First-principles data

NbMo2PtSe8 (P2/m) by LDA (remark: doubtful: it includes the strain energy of another functional's geometry) => E_f -0.4 eV atom⁻¹